{"compound": "monoclinic CoNiAs4", "space_group": "No. 10", "method": "DFT (r2SCAN)", "Co-site Vzz [×10²¹ V/m²]": -2.19, "electric field gradient asymmetry η at the cobalt nucleus": 0.64, "magnitude of e²qQ/h at the Co site [MHz]": 22.2, "highest nuclear quadrupole resonance frequency of cobalt [MHz]": 4.55, "Ni-site Vzz [×10²¹ V/m²]": -2.66, "electric field gradient asymmetry η at the nickel nucleus": 0.05}
{"compound": "tetragonal YPdZnGe2", "space_group": "No. 119", "method": "DFT (r2SCAN)", "Y-site Vzz [×10²¹ V/m²]": 1.29, "electric field gradient asymmetry η at the yttrium nucleus": 0.00, "Pd-site Vzz [×10²¹ V/m²]": -2.43, "electric field gradient asymmetry η at the palladium nucleus": 0.00, "magnitude of e²qQ/h at the Pd site [MHz]": 38.8, "highest nuclear quadrupole resonance frequency of palladium [MHz]": 11.6}
{"compound": "tetragonal HfTi2AlC", "space_group": "No. 123", "method": "DFT (r2SCAN)", "Hf-site Vzz [×10²¹ V/m²]": -51.6, "electric field gradient asymmetry η at the hafnium nucleus": 0.00, "magnitude of e²qQ/h at the Hf site [MHz]": 4208, "highest nuclear quadrupole resonance frequency of hafnium [MHz]": 902, "Ti-site Vzz [×10²¹ V/m²]": -12.7, "electric field gradient asymmetry η at the titanium nucleus": 0.07}
{"compound": "C24H30CdN4O10S2", "space_group": "C2", "method": "r2SCAN+rVV10", "Cd-site Vzz [×10²¹ V/m²]": 4.37, "electric field gradient asymmetry η at the cadmium nucleus": 0.49, "S-site Vzz [×10²¹ V/m²]": 3.78, "electric field gradient asymmetry η at the sulfur nucleus": 0.08, "magnitude of e²qQ/h at the S site [MHz]": 6.35, "highest nuclear quadrupole resonance frequency of sulfur [MHz]": 3.18}
{"compound": "orthorhombic LaNi", "space_group": "No. 63", "method": "DFT (r2SCAN)", "La-site Vzz [×10²¹ V/m²]": -2.88, "electric field gradient asymmetry η at the lanthanum nucleus": 0.54, "magnitude of e²qQ/h at the La site [MHz]": 14.3, "highest nuclear quadrupole resonance frequency of lanthanum [MHz]": 2.98, "Ni-site Vzz [×10²¹ V/m²]": 3.84, "electric field gradient asymmetry η at the nickel nucleus": 0.12}
{"compound": "tetragonal HgCdGeSe4", "space_group": "No. 82", "method": "r2SCAN+rVV10", "Cd-site Vzz [×10²¹ V/m²]": 2.02, "electric field gradient asymmetry η at the cadmium nucleus": 0.00, "Ge-site Vzz [×10²¹ V/m²]": -0.89, "electric field gradient asymmetry η at the germanium nucleus": 0.00, "magnitude of e²qQ/h at the Ge site [MHz]": 4.24, "highest nuclear quadrupole resonance frequency of germanium [MHz]": 0.707}
{"compound": "monoclinic YMg11Pt", "space_group": "No. 12", "method": "DFT (r2SCAN)", "Y-site Vzz [×10²¹ V/m²]": -0.94, "electric field gradient asymmetry η at the yttrium nucleus": 0.01}
{"compound": "orthorhombic Ac2(CN2)NCl", "space_group": "No. 65", "method": "DFT (r2SCAN)", "C-site Vzz [×10²¹ V/m²]": -3.99, "electric field gradient asymmetry η at the carbon nucleus": 0.06, "Cl-site Vzz [×10²¹ V/m²]": 1.79, "electric field gradient asymmetry η at the chlorine nucleus": 0.23, "magnitude of e²qQ/h at the Cl site [MHz]": 3.54, "highest nuclear quadrupole resonance frequency of chlorine [MHz]": 1.79}
{"compound": "hexagonal SrLa2Ag6", "space_group": "No. 191", "method": "DFT (r2SCAN)", "Sr-site Vzz [×10²¹ V/m²]": 2.66, "electric field gradient asymmetry η at the strontium nucleus": 0.00, "magnitude of e²qQ/h at the Sr site [MHz]": 19.6, "highest nuclear quadrupole resonance frequency of strontium [MHz]": 3.27, "La-site Vzz [×10²¹ V/m²]": 1.81, "electric field gradient asymmetry η at the lanthanum nucleus": 0.00}
{"compound": "orthorhombic Lu3Co", "space_group": "No. 62", "method": "DFT (r2SCAN)", "Co-site Vzz [×10²¹ V/m²]": -4.08, "electric field gradient asymmetry η at the cobalt nucleus": 0.97, "magnitude of e²qQ/h at the Co site [MHz]": 41.4, "highest nuclear quadrupole resonance frequency of cobalt [MHz]": 7.98}
{"compound": "monoclinic CrGeSe4", "space_group": "No. 12", "method": "r2SCAN+rVV10", "Cr-site Vzz [×10²¹ V/m²]": -1.76, "electric field gradient asymmetry η at the chromium nucleus": 0.90, "magnitude of e²qQ/h at the Cr site [MHz]": 6.37, "highest nuclear quadrupole resonance frequency of chromium [MHz]": 3.59, "Ge-site Vzz [×10²¹ V/m²]": 0.50, "electric field gradient asymmetry η at the germanium nucleus": 0.16}
{"compound": "monoclinic Sr2Mg3Ir2", "space_group": "No. 12", "method": "DFT (r2SCAN)", "Sr-site Vzz [×10²¹ V/m²]": -7.28, "electric field gradient asymmetry η at the strontium nucleus": 0.63, "magnitude of e²qQ/h at the Sr site [MHz]": 53.7, "highest nuclear quadrupole resonance frequency of strontium [MHz]": 8.64}